DFT results

ZrO₂ in the amorphous state, one Ne atom, at one cell's bottleneck, in a ring of 4 Zr and 4 O atoms, centred 0.75 Å from the nearest atom of the undisturbed glass, closest contact Ne to O 2.28 Å, at the transition state / r2SCAN+rVV10 (remark: a learned potential made the glass; bonds of the glass change) / highest harmonic eigenfrequency of the guest with the glass immobilised 390 cm-1 / 2nd largest harmonic wavenumber of the guest species with the host immobilized 310 cm-1
hydrogenated a-C containing 36 atom % H (C₉₆H₅₄ supercell), one Kr atom, at one cell's lowest site, centred 2.38 Å from the nearest atom of the undisturbed glass, closest contact Kr to H 2.60 Å, at rest / r2SCAN+rVV10 (remark: the glass is a bond-switching model) / highest harmonic eigenfrequency of the guest with the glass immobilised 120 cm-1 / 2nd largest harmonic wavenumber of the guest species with the host immobilized 90 cm-1 / rigid-host harmonic frequency ω of guest mode 3 (in descending order of frequency) 40 cm-1
phosphosilicate glass (P/Si molar ratio 0.125, simulated as Si₃₂P₄O₇₄), one Kr atom, at one cell's bottleneck, in a ring of 9 Si and 9 O atoms, centred 1.37 Å from the nearest atom of the undisturbed glass, closest contact Kr to O 2.73 Å, at the transition state / r2SCAN+rVV10 (remark: the glass is a bond-switching model) / highest harmonic eigenfrequency of the guest with the glass immobilised 160 cm-1 / 2nd largest harmonic wavenumber of the guest species with the host immobilized 110 cm-1
SiOCN (amorphous, 11 at% H, model formula Si₄₀O₄₀N₁₈C₁₀H₁₄), one CH4 molecule, at one cell's lowest site, centred 2.94 Å from the nearest atom of the undisturbed glass, closest contact H to H 2.45 Å, at rest / r2SCAN+rVV10 (remark: the glass is a bond-switching model) / guest harm. vib. freq. (7th highest, glass fixed) 1320 cm-1 / guest harm. vib. freq. (8th highest, glass fixed) 1310 cm-1 / guest harm. vib. freq. (9th highest, glass fixed) 1300 cm-1 / guest harm. vib. freq. (10th highest, glass fixed) 160 cm-1 / guest harm. vib. freq. (11th highest, glass fixed) 140 cm-1 / guest harm. vib. freq. (12th highest, glass fixed) 90 cm-1